{"compound": "Ni2In-type Zr2Al", "method": "r2SCAN meta-GGA", "CIELAB lightness L*": 77, "CIELAB a* (+ red, − green)": 2, "CIE 1976 b* coordinate": -2, "C*": 2}
{"compound": "Hf4AuGaN2", "space_group": "P-6m2, #187", "method": "r2SCAN meta-GGA", "CIELAB lightness L*": 79, "CIELAB a* (+ red, − green)": 0.00, "CIE 1976 b* coordinate": 3, "C*": 3}
{"compound": "Sr2Mg2Ga", "space_group": "C2/c, #15", "method": "r2SCAN meta-GGA", "CIELAB lightness L*": 83, "CIELAB a* (+ red, − green)": -1, "CIE 1976 b* coordinate": 2, "C*": 3}
{"compound": "Nb2VSi6", "space_group": "C222, #21", "method": "r2SCAN meta-GGA", "CIELAB lightness L*": 77, "CIELAB a* (+ red, − green)": -1, "CIE 1976 b* coordinate": 2, "C*": 2}
{"compound": "Ba2Sn3Ge", "space_group": "Pmm2", "method": "r2SCAN meta-GGA", "CIELAB lightness L*": 71, "CIELAB a* (+ red, − green)": -1, "CIE 1976 b* coordinate": -1, "C*": 2}
{"compound": "Ca2PdSn", "space_group": "Amm2", "method": "r2SCAN meta-GGA", "CIELAB lightness L*": 77, "CIELAB a* (+ red, − green)": 5, "CIE 1976 b* coordinate": -2, "C*": 5}
{"compound": "Ba2ScMg3Sn4", "space_group": "P-4m2, #115", "method": "r2SCAN meta-GGA", "CIELAB lightness L*": 74, "CIELAB a* (+ red, − green)": 0.00, "CIE 1976 b* coordinate": 1, "C*": 2}
{"compound": "LaRu2GeP", "space_group": "I4mm", "method": "r2SCAN meta-GGA", "CIELAB lightness L*": 73, "CIELAB a* (+ red, − green)": -2, "CIE 1976 b* coordinate": 3, "C*": 4}